r²SCAN gives chalcopyrite CdSnP<sub>2</sub> a calculated E<sub>P</sub> at the smallest direct gap of 3.88 eV.